{"compound": "orthorhombic Tl2PdClBr3", "space_group": "Amm2", "method": "PET-OMat-S (machine-learned potential)", "formation enthalpy [eV/atom]": -0.9}
{"compound": "MoCuAl4", "space_group": "I4/mmm", "method": "HISS", "density of states within about 0.4 eV of the Fermi energy [states/eV per atom]": 0.134}
{"compound": "rhombohedral GaAl4N2As3", "space_group": "R3m", "method": "PET-OMAD-S (machine-learned potential)", "remark": "without LO-TO splitting", "maximum zone-center phonon frequency (no LO-TO splitting) [cm-1]": 701}
{"compound": "tetragonal WPd6Zn", "space_group": "P4/mmm", "system": "neutral Pd antisite on the W site, supercell of 32 atoms", "method": "DFT-HSE06", "density of states within about 0.4 eV of the Fermi energy [states/eV per atom]": 0.395}
{"compound": "(100) tetragonal Ca4ZnO5 surface", "space_group": "I4", "system": "film 11.0 angstroms in thickness", "method": "HISS", "ionisation energy [eV]": 5.4}
{"compound": "monoclinic Sc2TaB2", "space_group": "C2/c", "method": "DFT-PBEsol", "volume [A^3/atom]": 16}
{"compound": "tetragonal silver orthosilicate (Ag4SiO4)", "space_group": "P42/n", "system": "(001)-oriented surface, film 9.3 angstroms in thickness", "method": "HSE12s", "calculated E_g^dir [eV]": 1.536}
{"compound": "monoclinic La5TaNbO12", "space_group": "C2", "method": "DFT-PBEsol", "formation enthalpy [eV/atom]": -3.4}
{"compound": "(10-11) trigonal SrLa2 surface", "space_group": "P-3m1", "system": "film 18.6 angstroms in thickness", "method": "DFT-HSE06", "remark": "doubtful: it includes the strain energy of another functional's geometry", "γ_surf [J/m²]": 0.6}
{"compound": "(11-20) rhombohedral Sc2AsSe surface", "space_group": "R-3m", "system": "film 7.6 angstroms in thickness", "method": "HISS", "E_vac − E_F [eV]": 3.3}
{"compound": "(110) cubic Mn2FeGa surface", "space_group": "Fm-3m", "system": "film 8.2 angstroms in thickness", "method": "DFT (LDA)", "density of states within about 0.2 eV of the Fermi energy [states/eV per atom]": 0.926, "spin polarization near the Fermi level [%]": 14.30, "largest atomic spin magnetic moment [μ_B]": 3.481}
{"compound": "tetragonal InAg3Ga4S8", "space_group": "P4/m", "method": "DFT-PBEsol", "median ħω of optical transitions [eV]": 4.117}